| Compound | Case | Functional | Remark | Mo 3d5/2 binding energy (referenced to the Fermi level, calibrated to one measured line) [eV] | Mo 3d5/2 relative binding energy (substrate line set to zero) [eV] |
|---|---|---|---|---|---|
| bare Mo(110) | surface Mo atom (bonded to H and 10 Mo, and to C of the adsorbate; 0.1 Å above the adsorbate-free surface's top heavy atom; one of 2 alike) beside reacted C2H4 (split into C2H2 (on Mo) and 2 × H (on Mo)), coverage 0.89 per nm² | PBEsol ΔSCF on r2SCAN+rVV10 geometries | other products may be lower | 227.94 | 0.04 |